Compound  Space group  Theory  Volume per atom [Å^3/atom]
GaInNAs  P3m1, trigonal  PBEsol  19